At the rev-vdW-DF2 level, the reaction Hf(N(CH3)2)3(NH2)(Cp)* → Hf(HN(CH3)2)(N(CH3)2)2Cp(NH)* on Hf/N-terminated HfN(100) (remark: this method puts whole depositions too far uphill) shows an energy of reaction with all species adsorbed separately of 0.04 eV.
According to transition-state theory on rev-vdW-DF2//r2SCAN+rVV10, the reaction O-H* + TiCl4 → O-TiCl3* + HCl (first ligand exchange) on GaAs(110) surface terminated by one OH per top-layer Ga and one H per top-layer As (periodic surface cell, 1.35 nm²) (remark: r2SCAN+rVV10 missed its lab check on barriers; a lower path may exist) has a log10 of the number of barrier crossings per second per free site from the gas at 1 Torr, 400 °C of 4.4, a log10 k (s⁻¹) for barrier crossing from the adsorbed state, 100 °C of 7.5, a log10 k (s⁻¹) for barrier crossing from the adsorbed state, 200 °C of 8.7, a log10 k (s⁻¹) for barrier crossing from the adsorbed state, 300 °C of 9.5 and a log10 k (s⁻¹) for barrier crossing from the adsorbed state, 400 °C of 10.0.
According to r²SCAN, Hf0.75Zr0.25O2 (Pca2₁) doped with Si at 3.12% of the cation sublattice (stress-free, single Hf23Zr8SiO64 special quasirandom structure, collective polarization reversal through the Pbcm intermediate with oxygen crossing the cation planes) (remark: not checked against measurements) has an energy barrier to polarisation reversal, ΔE_b of 181.8 meV per formula unit, a total energy change on polarization reversal with the dopant configuration frozen of -1.4 meV per formula unit and a spontaneous polarisation along c, taken as half the switched charge of 74.9 μC cm⁻².
According to r²SCAN, an In atom (neighbours O at 2.15, 2.18, 2.21, 2.24, 2.28 and 2.28 Å; nearest metal Zn at 3.00 Å) in amorphous indium zinc oxide with an atomic In:Zn ratio of 1:2 (defect-free, melt-quenched sample 5) (remark: not checked against measurements; a learned potential made the glass) has an In 1s binding energy shift without final-state effects, relative to the In average in the defect-free film of 0.02 eV.